F diffusion along the coincidence interface of Rh(111) with bcc Ta(110), matched at 6:5 surface cells, rotated by 19.5°, Ta strained by -0.4% and -2.4%
functional: PBEsol
remark: the same calculation in r2SCAN missed its lab check; an idealized interface; the defect probably lies lower away from the interface
diffusion barrier of interstitial F along [-101]: 0.01 eV
diffusion barrier of interstitial F along [1-21]: 2.52 eV

F diffusion along the coincidence interface of Rh(111) with Al-terminated α-Al2O3(0001), matched at 3:1 surface cells, rotated by 30°, Al2O3 strained by -2.2% and -2.2%
functional: PBEsol
remark: the same calculation in r2SCAN missed its lab check; an idealized interface; some host atoms leave their sites in the lowest form; the cell's two interfaces act on each other across the thin layer
diffusion barrier of interstitial F along [-101]: 0.47 eV
diffusion barrier of interstitial F along [1-21]: 0.47 eV